Computed values

formula  case  functional  remark  result
bare Mo(110) slab  Mo(CO)6 adsorbed on a full inhibitor layer of N,N-dimethylaniline (bound by PhNMe2 → C8H10N* + ½ H2; 2.0 per nm²), 1.54 nm² cell, gas at 10 Pa  transition-state theory on optB88-vdW//r2SCAN+rVV10  not checked against measurements; with estimated vibrations  log10 of the equilibrium fractional coverage by the intact molecule at 250 °C, ignoring reactions -6.5
clean (100)-oriented TiN surface  reaction Mo(cht)(CO)3 → Mo(cht)(CO)2* + CO* (and then CO leaves to the gas; Mo(cht)(CO)3 = tricarbonyl(cycloheptatriene)molybdenum) at a full inhibitor layer of pyridine (bound by pyridine → C5H4N* + ½ H2; 4.5 per nm²), less one molecule per cell,, 1.78 nm² cell, gas at 10 Pa  transition-state theory on optB88-vdW//r2SCAN+rVV10  not checked against measurements; a spectator ligand has slipped on or left its metal; an unconfirmed saddle; with estimated vibrations  log10 of the reverse rate constant in s⁻¹ at 250 °C 8.6; log10 of the reaction probability at 250 °C -17.8
amorphous Al2O3 with 7.2 OH per nm²  reaction O-H* + SiH2Cl2 → O-SiH2Cl* + HCl, 1.11 nm² cell, gas at 10 Pa  transition-state theory on r2SCAN+rVV10  this method missed its lab check on sticking probabilities; a lower path may exist; an adduct forms first, over the path's highest saddle; includes a surface proton's move; one patch of a glass that a learned potential made; other bonds change too; the saddle covers only part of the step; the slab has a lower form  log10(r_net / s⁻¹) per site at 150 °C, competing reactions neglected 3.5; log10(r_net / s⁻¹) per site at 250 °C, competing reactions neglected 2.7; log10(r_net / s⁻¹) per site at 350 °C, competing reactions neglected 2.3; log10(r_net / s⁻¹) per site at 450 °C, competing reactions neglected 1.9
hydroxylated monoclinic ZrO2(-111), with 4.5 bridging OH per nm²  MoCl5 adsorbed on a full inhibitor layer of trimethoxy(propyl)silane (bound by Si(nPr)(OMe)3 + H* → SiC5H13O2* + CH4O; 2.3 per nm²), less one molecule per cell,, 1.33 nm² cell  r2SCAN+rVV10  -  shortest distance from the molecule's Cl to the surface's Zr 2.82 Å; shortest distance from the molecule's Mo to the surface's O 2.18 Å; vertical position of the precursor's Mo atom relative to the topmost non-hydrogen atom of the unperturbed layer, positive above -2.7 Å; total Bader charge of the adsorbed molecule -0.16 e
bare Cu(111) slab  inhibitor layer of isopropanol (bound by iPrOH → C3H7O* + ½ H2), 1.48 nm² cell, 0.7 molecules per nm²  r2SCAN+rVV10  -  mean O–Cu bond distance between adsorbate and surface 1.99 Å; mean Bader charge of the largest adsorbed fragment of a molecule -0.58 e; Δμz of the cell relative to the uninhibited surface, with z along the outward normal and positive meaning positive end outward 0.38 e Å
(0001) surface of wurtzite CoO bearing 5.7 bridging OH groups per square nanometre, representing cobalt native oxide  H2 adsorbed on a full inhibitor layer of 3-hexyne (bound by hexyne + H* → C6H11*; 2.8 per nm²), 1.40 nm² cell  HSE06-D3(BJ)//r2SCAN+rVV10  r2SCAN+rVV10 missed its lab check on layers' densities and losses  adsorption energy for molecular (undissociated) adsorption, negative if favourable -0.06 eV
amorphous SiO2 surface with an OH density of 4.1 nm⁻²  reaction O-H* + Ru(tmm)(CO)3 → O-Ru(CO)3(tmm·H)* (Ru(tmm)(CO)3 = tricarbonyl(trimethylenemethane)ruthenium) at a full inhibitor layer of phenylphosphonic acid (bound by PhPO3H2 + OH* → PC6H6O3* + H2O; 3.4 per nm²), 1.45 nm² cell  r2SCAN+rVV10  not checked against measurements; a surface atom is drawn up, over an unknown barrier; from a constrained structure, not a true saddle; one patch of a glass that a learned potential made; the slab has a lower form  saddle-point energy relative to the isolated reactants 4.37 eV; activation energy Ea referenced to the adsorbed state 4.96 eV; ΔETS, inhibited minus uninhibited surface, each at its best site 4.21 eV
bare Co(0001) slab  reaction MoCl5 → MoCl4* + Cl* at a full inhibitor layer of ethanol (bound by EtOH → C2H5O* + ½ H2; 5.4 per nm²), 1.47 nm² cell, gas at 10 Pa  transition-state theory on r2SCAN+rVV10  not checked against measurements; from a constrained structure, not a true saddle; the adsorbed precursor is ionized, so this holds only at about one per cell; the top may be a constrained point on the way into the layer; with estimated vibrations  lg(A/s⁻¹) for the forward reaction of the adsorbed reactant, T = 400 °C 12.2; log10(k/s⁻¹) from the adsorbed state at 400 °C 9.4